First-principles data

According to HSE06 with spin–orbit coupling, n-type conduction in AgAsO6Se (P312, #149) has a thermopower at 600 K for a doping level of 1e+18 cm⁻³ of -466 μV K⁻¹, a thermopower at 600 K for a doping level of 1e+19 cm⁻³ of -271 μV K⁻¹ and a thermopower at 600 K for a doping level of 1e+20 cm⁻³ of -105 μV K⁻¹.